α-cristobalite SiO2 (space group P41212) / DFT-r2SCAN / largest linear electro-optic coefficient: 0.04 pm/V / largest product of the cubed refractive index and the Pockels coefficient: 0.14 pm/V / max. EO figure of merit n³r/εr (εr parallel to the field): 0.04 pm/V